DFT results

decomposition of chemisorbed or physisorbed SiH2CH2CHCH2 to surface-bound SiHCH2CHCH2 and H on Ni/Si-terminated NiSi(111)
functional: harmonic transition-state theory on rev-vdW-DF2
remark: this method missed its lab check on barriers; the barrier may be too low, as DFT didn't follow the whole path
log10 k_fwd (s⁻¹) at 200 °C: 8.9
log10 k_fwd (s⁻¹) at 300 °C: 9.6
log10 k_fwd (s⁻¹) at 400 °C: 10.1

erbium-doped tetragonal Hf0.5Zr0.5O2 (space group P42/nmc) with Er on 18.8% of its cation sites and compensating vacancies on 4.69% of its O sites, σ = 0, single SQS configuration, Hf13Zr13Er6O61
functional: HSE06 hybrid DFT
remark: not checked against measurements; the tetragonal cell is distorted, and is tetragonal only on average; nearer to cubic than to tetragonal
mean high-frequency relative permittivity: 4.41

Rb2LaNb2O7 (Cmcm), r2SCAN structure, axes c < b < a
functional: r2SCAN meta-GGA
⟨vF⟩: 5.71 ×10⁵ m/s

CHOH(ads) → COH(ads) + H(ads) on the Cu(111) surface
functional: harmonic transition-state theory on rev-vdW-DF2
remark: this method missed its lab check on barriers
log10 k_fwd (s⁻¹) at 200 °C: 6.5
log10 k_fwd (s⁻¹) at 300 °C: 7.7
log10 k_fwd (s⁻¹) at 400 °C: 8.5
base-10 logarithm of the per-site reverse rate constant in s⁻¹ at 300 °C and unit coverages: 8.1